Simulation summary

bare GaSb(110), reaction Al (adatom) + Ga (top layer) → Al (top layer) + Ga (adatom) (incorporation of an adatom), 1.58 nm² surface cell
functional: HSE06-D3(BJ)//r²SCAN+rVV10
remark: not checked against measurements
incorporation energy (negative if favorable): -0.39 eV

bare GaSb(110), reaction Bi (adatom) + Sb (top layer) → Bi (top layer) + Sb (adatom) (incorporation of an adatom), 1.58 nm² surface cell
functional: HSE06-D3(BJ)//r²SCAN+rVV10
remark: not checked against measurements
incorporation energy (negative if favorable): 0.24 eV

bare InAs(110), reaction Al (adatom) + In (top layer) → Al (top layer) + In (adatom) (incorporation of an adatom), 1.57 nm² surface cell
functional: HSE06-D3(BJ)//r²SCAN+rVV10
remark: not checked against measurements; its electronic state is in doubt
incorporation energy (negative if favorable): -0.93 eV

clean Si(001)-(2×1) capped with a single atomic layer of As, reaction Pb (adatom) + As (top layer) → Pb (top layer) + As (adatom) (incorporation of an adatom), 2.36 nm² surface cell
functional: r²SCAN+rVV10
remark: not checked against measurements
incorporation energy (negative if favorable): 1.17 eV